| Crystal | Space group | Case | Theory | Result |
|---|---|---|---|---|
| AuPtTe4 | P-3m1, no. 164 | (0001) face | r2SCAN+rVV10 | surface energy σ 0.3 J m-2 |
| Tl3VO4 | Imm2 | - | r2SCAN+rVV10 | average volume per atom 19 Å^3/atom |
| YCo4Sn2GeSb9 | P1 | - | r2SCAN+rVV10 | average volume per atom 21 Å^3/atom |
| Nb2PbO6 | C2/c, no. 15 | - | G0W0 from r2SCAN, with spin-orbit coupling where it matters, at 300 K | G0W0 hole density-of-states effective mass 6.13 m_0 |